r2SCAN+rVV10 predicts that a shorted capacitor of tetragonal (P4mm) BaTiO3 (001) between Ru(0001) electrodes (11 cation planes thick, ending in TiO2, hcp Ru strained to fit the film, abrupt single-domain model) (remark: not checked against measurements) has an out-of-plane strain in the film's middle (relative to the bulk at the same in-plane lattice) of -1.2 % and a mean out-of-plane polar cation-anion offset in the bulk of 0.14 Å.
r2SCAN+rVV10 gives a ferroelectric o-phase (Pca21) ZrO₂ (001) layer between two grounded Ti-terminated TiN (111) contacts (8 cation planes thick, rock-salt TiN strained to fit the film, abrupt single-domain model, polarization counted from cubic fluorite, with 1/2 F added for each outermost cation at its top interface, polarized away from the top interface) (remark: not checked against measurements) an out-of-plane strain in the film's middle (relative to the bulk at the same in-plane lattice) of 0.1 % and a mean out-of-plane polar cation-anion offset in the bulk of 0.29 Å.
r2SCAN+rVV10 predicts that a shorted capacitor of tetragonal (P4mm) BaTiO₃ (001) on SrO-ended SrRuO₃(001) and under Ir(001) (17 cation planes thick, ending in TiO2, cubic perovskite SrRuO3 and fcc Ir strained to fit the film, abrupt single-domain model, polarized away from the top interface, reached by spontaneous reversal from the opposite polarity) (remark: not checked against measurements) has an out-of-plane strain in the film's middle (relative to the bulk at the same in-plane lattice) of -0.3 % and a mean out-of-plane polar cation-anion offset in the bulk of 0.14 Å.
r2SCAN+rVV10 predicts that a KNbO₃(001) thin-film capacitor (polar tetragonal P4mm phase) with Ir-terminated IrAl(001) electrodes at zero bias (short circuit) (16 cation planes thick, ending in NbO2 below and KO above, CsCl-type IrAl strained to fit the film, abrupt single-domain model, polarized toward the top interface, reached by spontaneous reversal from the opposite polarity) (remark: not checked against measurements; the electrode is strained by up to 6.1%) has an out-of-plane strain in the film's middle (relative to the bulk at the same in-plane lattice) of -0.4 %.